clean Mo(110) vs. amorphous SiO2 with 4.1 OH/nm², initial uptake of MoOF4 after the inhibitor aniline (100 Pa; a layer with a one-molecule gap in each cell wherever it stays), 10 Pa precursor partial pressure by transition-state theory on r²SCAN+rVV10 (no better than guessing on published processes) (remark: this method missed its lab check on sticking probabilities; first steps on ideal surfaces, not a film's selectivity; one patch of a glass that a learned potential made; the slab has a lower form; this approach missed its lab check on selectivity; uptake on Mo(110) may be too high) => log10 of the relative uptake rate on Mo(110) versus SiO2 at 250 °C 0.0, log10 of the relative uptake rate on Mo(110) versus SiO2 at 400 °C 0.5, log10 of the relative uptake rate on Mo(110) versus SiO2 at 550 °C 1.1